DFT results

Task: estimate the r2SCAN meta-GGA result for a neutral vacancy on the Cd sublattice (next to 4 Se) in ordered CdS0.4Se0.6 (I-4m2) (30-atom cell).
Answer: mean outward relaxation of the nearest neighbours around the defect -0.200 Å and largest atomic shift in the host crystal 0.207 Å